Calculated properties

DFT-r2SCAN gives Si replacing Ga (SiGa) (site 1 of 4) in Ga<sub>4</sub>Al<sub>3</sub>As<sub>6</sub>Sb [#160] (1/12 substitution) a unit cell dimension a of 4.066 Å, a c of 69.41 Å, an avg. dopant–NN distance (4 neighbors) of 2.408 Å and a ΔV<sub>atom</sub>/V<sub>atom</sub> of 0.059 %. PBEsol+DMFT gives BaYMnS4 [P21/m] a maximum PM-phase persistent d-shell moment of 3.722 μB and a maximum short-time (τ = 0) d-shell moment of 3.868 μB. DFT-r2SCAN predicts that Ba<sub>6</sub>Au<sub>3</sub>As<sub>2</sub>P [#71] (remark: doubtful) has a hole effective mass (harmonic mean over directions) of 0.252 m_0. DFT-PBEsol gives a neutral N vacancy (VN) (site 1 of 3) in In<sub>2</sub>GaN<sub>3</sub> [#115] (48-atom simulation cell, with respect to the elemental phases) a ΔE<sub>f</sub> of 1.96 eV.